DFT results

According to SCAN, Pb2ZrTiO6 (Pmm2) (-0.75% biaxial strain in the (001) plane) (remark: doubtful) has a conduction-band effective mass of 1.14 m_0. At the r²SCAN level, tetragonal ZnGeO$_2$ (P4/nmm) shows a conduction-band effective mass of 0.61 m_0. At the PBE level, rhombohedral lithium hexafluorophosphate (R$\bar{3}$) (biaxially strained by +2% in the (0001) plane) shows a conduction-band effective mass of 0.84 m_0. According to r²SCAN, a two-dimensional crystal of In$_3$GaSe$_3$S (+2.4% in-plane biaxial strain) has a conduction-band effective mass of 0.20 m_0. At the PBE level, monoclinic Sc$_4$In$_3$N$_7$ (C2/m) (+2% strain along the [010] axis, no transverse cell relaxation) shows a conduction-band effective mass of 0.91 m_0. At the rVV10 level, ScGe2SbTe5 (P3m1) (+4.5% shear strain between [1-100] and [0001]) shows a conduction-band effective mass of 0.43 m_0. In the lab, unstrained SiC (phase not stated) shows an electron mass of 0.6 m_e (mean value). According to PBE, wurtzite silicon carbide (biaxially strained by +1.5% in the (0001) plane) has a conduction-band effective mass of 0.37 m_0. According to PBE+D3(BJ), trigonal Sn$_2$S$_3$Se (P3m1) (biaxially strained by -1% in the (0001) plane) (remark: doubtful: the gap is so narrow that the bands may be inverted) has a conduction-band effective mass of 0.33 m_0.